Simulation summary

Within PBEsol, tetragonal (P42/nmc) Hf0.5Zr0.5O2 with Sr on 6.25% of the cation sites and Ta on 12.5% of the cation sites (stress-free, one quasi-random Hf13Zr13Ta4Sr2O64 cell) (remark: not checked against measurements; the tetragonal cell is distorted, and is tetragonal only on average) is found to have a smallest pseudocubic lattice constant of 5.099 Å, an intermediate pseudocubic lattice constant of 5.116 Å and a longest edge of the pseudocubic cell of 5.144 Å. An O atom (bonded to 1 In and 2 Ga; 3.92 Å from the defect) at interstitial H (charge -1; as H on metal; nearest metals In at 1.9 Å, In at 1.9 Å, In at 2.8 Å, Ga at 3.0 Å and Ga at 3.1 Å) in amorphous In-Ga-Zn oxide (In:Ga:Zn = 2:3:1) was studied in r2SCAN (remark: such values missed their lab check; a learned potential made the glass; usually not the lowest form at this charge; includes a lasting rearrangement of the glass), where its nuclear quadrupole coupling constant C_Q of ¹⁷O equals 5.61 MHz and its quadrupolar asymmetry parameter ηQ equals 0.07.